## (010) Pt₃Co₄Rh surface (#12), 6.6 Å film
GGA-PBEsol results
WF: 4.84 eV

## B2 RuV, Re atom occupying a vanadium lattice site (Re_V), 1 in 16
r²SCAN results
length of lattice vector a: 2.995 Å
average nearest-neighbor distance at the 8-coordinate dopant site: 2.753 Å
atomic volume change ΔΩ/Ω0: 0.902 %

## WMo2Se2Te4 (P-6m2), P substituting for Te (site 2 of 2), 1 in 16
TM results
theoretical largest gap near EF: 0.343 eV
theoretical HOMO-LUMO energy gap ΔEHL: 0.000 eV

## (100) Al₂Hf₃ surface (#136), 7.5 Å film
GGA-PBEsol results
mean density of states in a window of roughly ±0.2 eV centred on EF: 1.098 states/eV per atom